| crystal | theory | remark | result |
|---|---|---|---|
| Zr0.71Ta0.29O2.145 glass | r²SCAN+rVV10 | a learned potential made the glass | mean Born charge (O) -2.54 e; mean Born charge (Ta) 5.93 e; mean Born charge (Zr) 5.27 e |
| SiMgOxNy glass (Si:Mg = 83:17, O:N = 33:67) | r²SCAN+rVV10 | a learned potential made the glass | mean Born charge (Mg) 2.12 e; mean Born charge (N) -2.33 e; mean Born charge (O) -1.94 e; mean Born charge (Si) 3.21 e |
| amorphous Al58Hf42 oxide | r²SCAN+rVV10 | a learned potential made the glass | mean Born charge (Al) 2.95 e; mean Born charge (Hf) 4.74 e; mean Born charge (O) -2.16 e |
| amorphous Hf51Al26Ti23 oxide | r²SCAN+rVV10 | a learned potential made the glass | mean Born charge (Al) 3.05 e; mean Born charge (Hf) 4.99 e; mean Born charge (O) -2.36 e; mean Born charge (Ti) 4.66 e |
| amorphous La40Sr36Zr24 oxide | r²SCAN+rVV10 | a learned potential made the glass | mean Born charge (La) 4.00 e; mean Born charge (O) -2.49 e; mean Born charge (Sr) 2.48 e; mean Born charge (Zr) 4.57 e |
| Sr0.5Zr0.5O1.5 glass | r²SCAN+rVV10 | a learned potential made the glass | mean Born charge (O) -2.37 e; mean Born charge (Sr) 2.51 e; mean Born charge (Zr) 4.61 e |
| ZrSiOxNy glass (Zr:Si = 76:24, O:N = 68:32) | r²SCAN+rVV10 | a learned potential made the glass | mean Born charge (N) -3.00 e; mean Born charge (O) -2.55 e; mean Born charge (Si) 3.45 e; mean Born charge (Zr) 5.00 e |
| AlYSiOxNy glass (Al:Y:Si = 38:32:30, O:N = 87:13) | r²SCAN+rVV10 | a learned potential made the glass | mean Born charge (Al) 2.70 e; mean Born charge (N) -2.27 e; mean Born charge (O) -1.98 e; mean Born charge (Si) 3.13 e; mean Born charge (Y) 3.66 e |
| (SiO2)0.65(B2O3)0.05(Na2O)0.176(CaO)0.075(MgO)0.049 glass | r²SCAN+rVV10 | a learned potential made the glass | mean Born charge (B) 2.03 e; mean Born charge (Ca) 2.30 e; mean Born charge (Mg) 1.91 e; mean Born charge (Na) 1.08 e; mean Born charge (O) -1.61 e; mean Born charge (Si) 3.03 e |
| B0.54Si0.46O1.73 glass | r²SCAN+rVV10 | a learned potential made the glass | mean Born charge (B) 2.19 e; mean Born charge (O) -1.54 e; mean Born charge (Si) 3.23 e |
| amorphous Al70Mg24Y6 oxide | r²SCAN+rVV10 | a learned potential made the glass | mean Born charge (Al) 2.68 e; mean Born charge (Mg) 2.01 e; mean Born charge (O) -1.87 e; mean Born charge (Y) 3.51 e |
| Al0.61Si0.25B0.14O1.625 glass | r²SCAN+rVV10 | a learned potential made the glass | mean Born charge (Al) 2.75 e; mean Born charge (B) 2.21 e; mean Born charge (O) -1.71 e; mean Born charge (Si) 3.17 e |